Formula & Case & Method & Remark & Result \\
\hline
a-HfO₂ surface covered with fluorine at 6.7 atoms/nm² & reaction [C6H6N]H* + Ru(EtCp)2 → [C6H6N]Ru(EtCp)* + EtCpH (Ru(EtCp)2 = bis(ethylcyclopentadienyl)ruthenium) at a full inhibitor layer of aniline (bound by aniline → aniline*; 3.3 per nm²), less one molecule per cell,, 1.19 nm² supercell, gas pressure 10 Pa & transition-state theory on optB88-vdW//r2SCAN+rVV10 & not checked against measurements; an unconfirmed saddle; one patch of a glass that a learned potential made; other bonds change too; the slab has a lower form; with estimated vibrations & Arrhenius E_a of the reaction from the adsorbed state at 250 °C 2.94 eV; log k (base 10, k in s⁻¹) for the surface reaction from the adsorbed state at 250 °C -15.0; decadic logarithm of the reverse reaction rate constant, k in s⁻¹, at 250 °C 4.4; log10 of the reactive sticking probability at 250 °C -21.2 \\
bare TiN(100) & reaction Mo(CO)6 → Mo(CO)5* + CO* at a full inhibitor layer of acetylacetone (enol) (bound by Hacac → C5H7O2* + ½ H2; 3.4 per nm²), less one molecule per cell,, 1.78 nm² cell, gas at 10 Pa & transition-state theory on rev-vdW-DF2//r2SCAN+rVV10 & not checked against measurements; the top may be a constrained point on the way into the layer; with estimated vibrations & Arrhenius E_a of the reaction from the adsorbed state at 250 °C 0.62 eV; log k (base 10, k in s⁻¹) for the surface reaction from the adsorbed state at 250 °C 4.6; decadic logarithm of the reverse reaction rate constant, k in s⁻¹, at 250 °C 11.7; log10 of the forward turnover frequency in s⁻¹ at 250 °C, neglecting the reverse reaction -6.3 \\